Relaxed structures from a DFT study of the etch step Br2(g) → Br (on 1 S) + Br (on 2 Zn) (Br2 breaking its Br-Br bond) on bare zinc-blende ZnS(110)

They can include metastable forms and reference structures, such as a clean host or a free molecule. Learned potentials proposed many of the starting structures, and made any amorphous part.

A slab (30 S and 30 Zn atoms), relaxed in r2SCAN+rVV10 with the first 24 atoms held:
60
Lattice="11.3905 0 0 0 10.7391 0 0 0 25" pbc="T T F"
S 1.898 3.935 6
S 5.695 3.935 6.001
S 9.492 3.935 6
S 1.898 9.304 6
S 5.695 9.304 6.001
S 9.492 9.304 6
Zn 0 5.002 6.551
Zn 3.797 5.002 6.551
Zn 7.594 5.002 6.551
Zn 0 10.372 6.551
Zn 3.797 10.372 6.551
Zn 7.594 10.372 6.551
S 0 1.351 8.039
S 3.797 1.351 8.039
S 7.594 1.351 8.039
Zn 1.899 2.705 7.959
Zn 5.695 2.704 7.959
Zn 9.492 2.705 7.959
S 0 6.721 8.039
S 3.797 6.72 8.039
S 7.594 6.72 8.039
Zn 1.899 8.074 7.959
Zn 5.695 8.073 7.959
Zn 9.492 8.074 7.959
S 1.898 4.003 9.932
S 5.695 4.003 9.932
S 9.492 4.003 9.932
Zn 0.001 5.367 9.931
Zn 3.797 5.367 9.932
Zn 7.593 5.367 9.932
S 1.898 9.373 9.932
S 5.695 9.372 9.932
S 9.492 9.372 9.932
Zn 0 10.736 9.932
Zn 3.797 10.736 9.932
Zn 7.593 10.736 9.932
S -0.001 1.351 11.824
S 3.796 1.351 11.825
S 7.594 1.351 11.824
S 0 6.72 11.824
S 3.796 6.72 11.825
S 7.594 6.721 11.825
Zn 1.898 2.703 11.905
Zn 5.695 2.704 11.905
Zn 9.492 2.704 11.904
Zn 1.898 8.073 11.905
Zn 5.695 8.073 11.906
Zn 9.492 8.074 11.904
Zn 0 5.002 13.311
Zn 3.797 5.001 13.311
Zn 7.594 5.002 13.311
Zn 0 10.371 13.311
Zn 3.797 10.371 13.311
Zn 7.594 10.371 13.311
S 1.898 3.935 13.862
S 5.695 3.935 13.863
S 9.492 3.935 13.862
S 1.899 9.304 13.862
S 5.695 9.305 13.862
S 9.492 9.304 13.862

A slab (2 Br, 30 S and 30 Zn atoms), relaxed in r2SCAN+rVV10 with the first 24 atoms held:
62
Lattice="11.3905 0 0 0 10.7391 0 0 0 25" pbc="T T F"
S 1.898 3.935 6
S 5.695 3.935 6.001
S 9.492 3.935 6
S 1.898 9.304 6
S 5.695 9.304 6.001
S 9.492 9.304 6
Zn 0 5.002 6.551
Zn 3.797 5.002 6.551
Zn 7.594 5.002 6.551
Zn 0 10.372 6.551
Zn 3.797 10.372 6.551
Zn 7.594 10.372 6.551
S 0 1.351 8.039
S 3.797 1.351 8.039
S 7.594 1.351 8.039
Zn 1.899 2.705 7.959
Zn 5.695 2.704 7.959
Zn 9.492 2.705 7.959
S 0 6.721 8.039
S 3.797 6.72 8.039
S 7.594 6.72 8.039
Zn 1.899 8.074 7.959
Zn 5.695 8.073 7.959
Zn 9.492 8.074 7.959
Zn 7.589 0.017 9.944
Zn 11.389 0.016 9.949
S 1.906 4.007 9.913
S 9.492 3.987 9.943
Zn 3.82 5.354 9.909
Zn 7.59 5.352 9.926
Zn 11.382 5.352 9.913
S 1.897 9.397 9.914
S 5.696 9.399 9.909
S 9.489 9.395 9.922
Zn 3.8 0.029 9.994
S 5.696 3.975 9.954
S 3.809 6.771 11.745
Zn 1.94 2.647 11.811
S 7.598 6.718 11.801
S 11.384 6.751 11.769
S 7.579 1.341 11.861
S 0.009 1.357 11.866
Zn 5.648 2.662 11.937
Zn 9.478 2.683 11.915
Zn 1.912 8.128 11.883
Zn 5.71 8.12 11.868
Zn 9.479 8.106 11.89
S 3.791 1.273 11.962
Zn 7.555 5.023 13.299
Zn 3.924 5.131 13.255
Zn 11.167 5.118 13.282
Zn 7.588 10.343 13.347
Zn 0.037 10.355 13.352
S 1.857 4.199 13.635
Zn 3.81 10.457 13.816
S 5.678 3.943 13.89
S 9.428 3.916 13.899
S 1.88 9.219 13.865
S 5.736 9.214 13.855
S 9.508 9.299 13.859
Br 2.523 2.447 15.159
Br 3.828 0.489 16.234

A slab (2 Br, 30 S and 30 Zn atoms), relaxed in r2SCAN+rVV10 with the first 24 atoms held:
62
Lattice="11.3905 0 0 0 10.7391 0 0 0 25" pbc="T T F"
S 1.898 3.935 6
S 5.695 3.935 6.001
S 9.492 3.935 6
S 1.898 9.304 6
S 5.695 9.304 6.001
S 9.492 9.304 6
Zn 0 5.002 6.551
Zn 3.797 5.002 6.551
Zn 7.594 5.002 6.551
Zn 0 10.372 6.551
Zn 3.797 10.372 6.551
Zn 7.594 10.372 6.551
S 0 1.351 8.039
S 3.797 1.351 8.039
S 7.594 1.351 8.039
Zn 1.899 2.705 7.959
Zn 5.695 2.704 7.959
Zn 9.492 2.705 7.959
S 0 6.721 8.039
S 3.797 6.72 8.039
S 7.594 6.72 8.039
Zn 1.899 8.074 7.959
Zn 5.695 8.073 7.959
Zn 9.492 8.074 7.959
Zn 3.805 0.003 9.939
Zn 7.592 0.002 9.936
Zn 11.384 0.007 9.938
S 1.897 4 9.935
S 5.696 3.998 9.933
S 9.492 3.998 9.935
Zn -0.001 5.363 9.93
Zn 3.799 5.36 9.929
Zn 7.593 5.364 9.932
S 1.898 9.387 9.92
S 5.696 9.375 9.929
S 9.49 9.377 9.931
S 0.002 1.349 11.839
S 3.792 1.342 11.829
S 7.59 1.349 11.833
S 3.807 6.715 11.821
S 7.591 6.723 11.819
S 11.387 6.733 11.816
Zn 1.916 8.051 11.839
Zn 1.904 2.705 11.918
Zn 5.686 2.7 11.91
Zn 9.49 2.701 11.913
Zn 5.694 8.085 11.904
Zn 9.483 8.08 11.902
Zn 3.796 5.002 13.321
Zn 7.588 5.006 13.307
Zn 11.383 5.017 13.305
Zn 7.58 10.369 13.323
Zn 11.37 10.361 13.313
Zn 3.812 10.451 13.43
S 1.875 9.256 13.839
S 5.695 3.935 13.863
S 9.49 3.946 13.861
S 1.887 3.956 13.859
S 5.692 9.288 13.866
S 9.478 9.297 13.87
Br 2.746 0.661 15.661
Br 3.647 2.365 17.012
